Computed values

Within r²SCAN, Ti diffusing along the (11$\bar{2}$3)[1$\bar{1}$00] STGB of hcp Ru (remark: this method missed its lab check) is found to have a Ti–V pair migration energy along [1$\bar{1}$00] (Ru sites) of 1.33 eV, a Ti–V pair migration energy along [11$\bar{2}$$\bar{2}$] (Ru sites) of 1.62 eV and an activation energy for migration of the Ti interstitial or interstitialcy along [1$\bar{1}$00] of 0.90 eV.